Simulation summary

formula; symmetry; system; method; remark; result
Cs₂O; R-3m, #166; (11-20) slab, 10.7 Å film; GGA-PBE; -; "mean NN distance 2.705 angstrom; slab thickness d between the centres of the outermost atoms 8.839 angstrom; shortest nearest-neighbor distance 2.584 angstrom"
wurtzite AlAs; P63mc; (10-10) surface, 13.9 Å film; GGA-PBEsol; -; "mean NN distance 2.432 angstrom; slab thickness d between the centres of the outermost atoms 12.09 angstrom; shortest nearest-neighbor distance 2.361 angstrom"
Au₃CuSn₄; C2/m, #12; (100) slab, 16.1 Å film; GGA-PBEsol; -; "mean NN distance 2.666 angstrom; slab thickness d between the centres of the outermost atoms 15.62 angstrom; shortest nearest-neighbor distance 2.532 angstrom"
RbBSe₃; P2₁/c, #14; (001) slab, 8.9 Å film; r²SCAN; -; "mean NN distance 2.308 angstrom; slab thickness d between the centres of the outermost atoms 10.21 angstrom; shortest nearest-neighbor distance 1.891 angstrom"
orthorhombic GeS; Pnma; sheet, 5 layers; rVV10; -; "mean NN distance 2.479 angstrom; thickness between the outermost atoms 24.20 angstrom; average spacing between adjacent layers 5.390 angstrom"
Cs2PtCl3I3; R3m; (11-20) surface, 12.1 Å film; GGA-PBE; -; "mean NN distance 2.760 angstrom; slab thickness d between the centres of the outermost atoms 11.74 angstrom; shortest nearest-neighbor distance 2.389 angstrom"
delta′-Ti2N; I41/amd; (001) surface, 8.8 Å film; GGA-PBEsol; -; "mean NN distance 2.042 angstrom; slab thickness d between the centres of the outermost atoms 6.825 angstrom; shortest nearest-neighbor distance 2.014 angstrom"
Ga₂BAs₃; P3m1, #156; (11-20) slab, 7.7 Å film; r²SCAN; -; "mean NN distance 2.236 angstrom; slab thickness d between the centres of the outermost atoms 6.613 angstrom; shortest nearest-neighbor distance 2.036 angstrom"
MoFe₂B₄; Immm, #71; (001) slab, 18.9 Å film; GGA-PBE; -; "mean NN distance 1.948 angstrom; slab thickness d between the centres of the outermost atoms 17.21 angstrom; shortest nearest-neighbor distance 1.785 angstrom"
NbW₆; C2/m, #12; (110) slab, 4.4 Å film; GGA-PBE; -; "mean NN distance 2.531 angstrom; slab thickness d between the centres of the outermost atoms 3.255 angstrom; shortest nearest-neighbor distance 2.481 angstrom"
SnSi2CGe2; Imm2; (100) surface, 7.2 Å film; GGA-PBEsol; -; "mean NN distance 2.178 angstrom; slab thickness d between the centres of the outermost atoms 6.377 angstrom; shortest nearest-neighbor distance 1.823 angstrom"
MgZnI4; P2/m; sheet, 2 layers; PBE+D3(BJ); -; "mean NN distance 2.867 angstrom; thickness between the outermost atoms 10.15 angstrom; average spacing between adjacent layers 6.801 angstrom"
Fe₂SiP; Pmc2₁, #26; (010) slab, 5.9 Å film; GGA-PBEsol; doubtful; "mean NN distance 2.151 angstrom; slab thickness d between the centres of the outermost atoms 4.950 angstrom; shortest nearest-neighbor distance 2.097 angstrom"
hafnon (HfSiO₄); -; (110) slab, 4.7 Å film; GGA-PBE; -; "mean NN distance 1.736 angstrom; slab thickness d between the centres of the outermost atoms 4.261 angstrom; shortest nearest-neighbor distance 1.647 angstrom"
6R-TaS2; R3m; sheet, 4 layers; PBE+D3(BJ); -; "mean NN distance 2.466 angstrom; thickness between the outermost atoms 20.63 angstrom; average spacing between adjacent layers 5.839 angstrom"
ordered W₀.₅Mo₀.₅S₂; Pmma, #51; freestanding sheet, 2 layers; rev-vdW-DF2; -; "mean NN distance 2.410 angstrom; thickness between the outermost atoms 9.343 angstrom; average spacing between adjacent layers 6.198 angstrom"
InAs; -; (110)-oriented slab, about 13 Å thick, with N for the outermost As; GGA-PBE; -; "mean NN distance 2.434 angstrom; thickness between the outermost atoms 9.624 angstrom; nearest-neighbor distance between a substituted site and the rest of the film 2.144 angstrom"
ZrSSe; P-3m1, #164; freestanding sheet, 3 layers; PBE+D3(BJ); -; "mean NN distance 2.600 angstrom; thickness between the outermost atoms 14.84 angstrom; average spacing between adjacent layers 5.894 angstrom"
ordered Hf₀.₅Zr₀.₅O₂; I-4m2, #119; (100) slab, 6.0 Å film; GGA-PBE; -; "mean NN distance 1.998 angstrom; slab thickness d between the centres of the outermost atoms 4.859 angstrom; shortest nearest-neighbor distance 1.912 angstrom"
Na₃VO₄; I-42m, #121; (100) slab, 5.0 Å film; GGA-PBEsol; -; "mean NN distance 1.876 angstrom; slab thickness d between the centres of the outermost atoms 3.652 angstrom; shortest nearest-neighbor distance 1.690 angstrom"
Ta₂O₅; Cmmm, #65; (110) slab, 11.0 Å film; LDA; -; "mean NN distance 1.897 angstrom; slab thickness d between the centres of the outermost atoms 9.512 angstrom; shortest nearest-neighbor distance 1.833 angstrom"
Hf₃TaS₃Se₅; Pm, #6; freestanding sheet, 1 layer; PBE+D3(BJ); -; "mean NN distance 2.564 angstrom; thickness between the outermost atoms 3.319 angstrom; unit-cell edge length a 3.608 angstrom; lattice parameter b 12.51 angstrom"
AuAg; P-6m2, #187; (11-20) slab, 10.2 Å film; GGA-PBE; -; "mean NN distance 2.843 angstrom; slab thickness d between the centres of the outermost atoms 8.729 angstrom; shortest nearest-neighbor distance 2.780 angstrom"
YCoC₂; Amm2, #38; (010) slab, 11.3 Å film; GGA-PBE; -; "mean NN distance 1.805 angstrom; slab thickness d between the centres of the outermost atoms 10.19 angstrom; shortest nearest-neighbor distance 1.334 angstrom"